First-principles data

C8H8ClNO6 (P-1, no. 2), under 2 GPa / r2SCAN+D3(BJ) / electron effective mass m* 2.25 m₀
In3GaS4 (Cm), -1% biaxial strain in the (100) plane / r2SCAN+D3(BJ) / electron effective mass m* 0.20 m₀
C6H2B2Cl2Se4 (P-1, no. 2), under 2 GPa / mTASK (remark: doubtful) / electron effective mass m* 3.98 m₀
ScNbO4 (Cmmm, no. 65), [100] axis strained uniaxially by -0.8% / PBEsol / electron effective mass m* 0.83 m₀
SiC (P3m1, no. 156) / PBEsol / electron effective mass m* 0.34 m₀; vs experimental value: SiC (phase not stated): electron mass = 0.6 m_e
WGeO4 (Pnna, no. 52), (001) biaxial strain, ε = +2% / r2SCAN (remark: doubtful) / electron effective mass m* 1.70 m₀
chalcopyrite-type ZnGeP2, (110) biaxial strain, ε = -1% / PBEsol / electron effective mass m* 0.36 m₀
C8H18N2Te4 (C2/m, no. 12), biaxially strained by +1.5% in the (100) plane, cell otherwise fixed / rVV10 / electron effective mass m* 1.22 m₀